Calculated properties

- (001)-oriented tetragonal RhLaBN surface (space group P4/nmm), 7.5 Å film: HSE06 (remark: doubtful: it includes the strain energy of another functional's geometry) surface energy 0.98 J/m²
- (001)-oriented monoclinic Sn₂Au surface (space group C2/c), 8.6 Å film: HISS (remark: doubtful: it includes the strain energy of another functional's geometry) surface energy 0.61 J/m²
- (110)-oriented tetragonal AuRhMg₂ surface (space group P4/mmm), 9.1 Å film: MACE-MPA-0 (machine-learned potential) surface energy 1.05 J/m²
- Mg2Zn3SSe4 (space group Cm), (010) surface, 4.0 Å film: HSE06 surface energy 0.34 J/m²
- Ba2AuP (space group R-3m), (11-20) surface, 18.5 Å film: r2SCAN+D3(BJ) (remark: doubtful: it includes the strain energy of another functional's geometry) surface energy 0.71 J/m²
- Li2MgTiO4 (space group I-4m2), (100) surface, 4.0 Å film: WC (remark: doubtful: it includes the strain energy of another functional's geometry) surface energy 0.74 J/m²
- (100)-oriented tetragonal PdBaGeSi₂ surface (space group I4mm), 4.4 Å film: optPBE-vdW (remark: doubtful: it includes the strain energy of another functional's geometry) surface energy 0.81 J/m²
- (0001)-oriented trigonal In₃Ir₂ surface (space group P3̄m1), 5.5 Å film: r2SCAN+SOC surface energy 1.16 J/m²
- (010)-oriented orthorhombic Sn₃PdPt₂La₂Ca surface (space group Amm2), 13.1 Å film: HSE06 (remark: doubtful: it includes the strain energy of another functional's geometry) surface energy 1.12 J/m²
- (110)-oriented tetragonal ZnZr₄Hf surface (space group P4/mmm), 6.6 Å film: PBEsol surface energy 1.68 J/m²
- (001)-oriented monoclinic CuAuSeS₃ surface (space group P2₁/m), 7.6 Å film: r2SCAN+rVV10 surface energy 0.41 J/m²
- (112̄0)-oriented hexagonal Pd₂La₂SiAs surface (space group P6̄m2), 6.4 Å film: PET-OMAD-S (machine-learned potential) surface energy 1.18 J/m²
- (010)-oriented monoclinic Al₃GaInSb₅ surface (space group Cm), 4.4 Å film: r2SCAN surface energy 0.49 J/m²
- (110)-oriented tetragonal Ni₃PtCo surface (space group I4mm), 7.3 Å film: HISS (remark: doubtful: it includes the strain energy of another functional's geometry) surface energy 0.75 J/m²
- MgPbSnSe3 (space group P3m1), (11-20) surface, 10.3 Å film: PET-OMAD-S (machine-learned potential) surface energy 0.48 J/m²
- (110)-oriented orthorhombic PdPtFe₃Mn surface (space group Pmm2), 4.3 Å film: HSE06 (remark: doubtful: it includes the strain energy of another functional's geometry) surface energy 1.57 J/m²
- (100)-oriented orthorhombic VUC₂ surface (space group Pnma), 11.0 Å film: r2SCAN (remark: doubtful) surface energy 3.10 J/m²
- (010)-oriented orthorhombic NbCuK₂Se₄ surface (space group Fddd), 10.0 Å film: HSE06 surface energy 0.21 J/m²
- LaZnSi (space group P-6m2), (11-20) surface, 23.0 Å film: AM05 (remark: doubtful: it includes the strain energy of another functional's geometry) surface energy 1.49 J/m²
- (100)-oriented tetragonal RuSrPF surface (space group P4/nmm), 6.0 Å film: vdW-DF3-opt1 (remark: doubtful: it includes the strain energy of another functional's geometry) surface energy 1.46 J/m²
- (100)-oriented orthorhombic LaS₂ surface (space group Pnma), 8.0 Å film: r2SCAN+D3(BJ)-ATM surface energy 0.75 J/m²
- InAl2As3 (space group Pmn21), (010) surface, 12.4 Å film: PET-OMat-S (machine-learned potential) surface energy 0.49 J/m²
- (112̄0)-oriented hexagonal AlAuTi surface (space group P6̄m2), 8.7 Å film: rev-vdW-DF2 (remark: doubtful: it includes the strain energy of another functional's geometry) surface energy 1.87 J/m²
- (010)-oriented monoclinic Mo₃Zr₂Ge₄ surface (space group P2₁/c), 10.2 Å film: PBEsol surface energy 2.05 J/m²